Calculated properties

DFT (r2SCAN) run on TlAgO2 (R-3m, no. 166) finished: bulk modulus = 105 GPa
PET-OMAD-S (machine-learned potential) run on Zn3MgTeSe3 (Cm, no. 8) finished: bulk modulus = 53 GPa
DFT-PBEsol run on CdKFBrCl (P1, no. 1) (remark: doubtful) finished: hole mass (harmonic mean over directions) = 3.411 m_e
HSE12s run on NbBi2LiO6 (R3, no. 146), ordered R3 structure with 67% unlike-atom pairs (remark: doubtful: a label or description may not fit the structure that was computed) finished: median energy of the optical transitions = 6.788 eV